Simulation summary

Ba on amorphous HfO2 | r2SCAN (remark: a learned potential made the glass; this method failed a lab check: effective work function on HfO₂) | eWF 3.299 eV
La on amorphous ZrO2 | r2SCAN (remark: a learned potential made the glass; this method failed a lab check: effective work function on HfO₂) | eWF 3.566 eV
crystalline Ta3Ir on amorphous HfSiO4 with 4.5 O/nm² between them | r2SCAN (remark: a learned potential made the glass; this method failed its lab check) | eWF 4.452 eV
HfNb on amorphous HfO2 | r2SCAN (remark: a learned potential made the glass; this method failed a lab check: effective work function on HfO₂) | eWF 3.570 eV